Calculated properties

## missing O atom with S added, near the boundary of amorphous HfO₂ on amorphous InGa₃Zn₂O₈, 0.2 Å into the amorphous HfO2 from interface 1
HISS results
remark: one site in one model; shallow levels aren't counted; includes a wider rearrangement of the stack
stable charge with the Fermi level at the VBM of amorphous InGa3Zn2O8: 4 e
stable charge with the Fermi level at the CBM of amorphous InGa3Zn2O8: 0.00 e

## Y,Ta-codoped polar orthorhombic ZrO₂ (Pca2₁) with 12.5% Y and 12.5% Ta on the cation sites, stress-free, one quasi-random Zr24Y4Ta4O64 cell, single domain, axis 1 the long one and 3 along the polarization as counted from fluorite
r2SCAN+rVV10 results
remark: not checked against measurements
piezoelectric constant d33: -3.4 pm/V
piezoelectric constant d31: -3.9 pm/V
piezoelectric constant d32: -2.7 pm/V
piezoelectric constant d15: -3.5 pm/V
piezoelectric constant d24: 9.1 pm/V
piezoelectric constant d33,f of a clamped film (along c): -5.35 pm/V